First-principles data

MgMnBr6 in P312 was studied in TASK, where its magnetic moment equals 0.38 Bohr magnetons per atom. Within SCAN+rVV10, TiNb₃Co₈Al₄ in Pm-3m, cubic is found to have a magnetic moment of 0.44 Bohr magnetons per atom. Within DFT (r2SCAN), Pr₂Fe₂O₃Se₂ in I4/mmm, tetragonal is found to have a magnetic moment of 1.33 Bohr magnetons per atom. Within rMS-RPBEl, CsCl-type CoSi is found to have a magnetic moment of 0.45 Bohr magnetons per atom. MgMnW2O8 in P2 (spins parallel) was studied in PBEsol+U (remark: doubtful: the cell isn't fully relaxed), where its magnetic moment equals 0.42 Bohr magnetons per atom. Within DFT-PBEsol, CeBiTe in P4/nmm, tetragonal (biaxially strained by -1.5% in the (100) plane) is found to have a magnetic moment of 0.24 Bohr magnetons per atom. CoCu3Ni3 in Imm2 was studied in DFT-PBEsol, where its magnetic moment equals 0.38 Bohr magnetons per atom. Within DFT-PBEsol, CsTiSe₂ in C2/c, monoclinic (-3% biaxial (100) strain at constant perpendicular cell length) is found to have a magnetic moment of 0.25 Bohr magnetons per atom.